Q: What does r2SCAN+rVV10 give for AbA AbA MoSSe bilayer, upper layer Se-Mo-S and lower layer S-Mo-Se (bottom to top) (strain: -2% biaxial, stacking order: bottom → top, anions: uppercase) (remark: not checked against measurements)?
A: The energy difference ΔE with respect to the AbA BcB stacking order is 59.67 meV per unit cell and the vertical separation between the closest atomic planes of neighboring layers is 3.874 Å.

Q: What does r2SCAN+rVV10 give for a bilayer of WSSe (Se-W-S from the bottom) on WSSe (S-W-Se from the bottom) with its upper layer shifted 5/12 of the cell's long diagonal from AbA AbA stacking (at +2% biaxial strain, sites lettered from the bottom, anions in capitals, AbA BcB is at 1/3) (remark: not checked against measurements)?
A: The energy difference ΔE with respect to the AbA BcB stacking order is 7.92 meV per unit cell, the vertical separation between the closest atomic planes of neighboring layers is 3.361 Å and the potential step ΔV (upper minus lower vacuum) is -27.0 mV.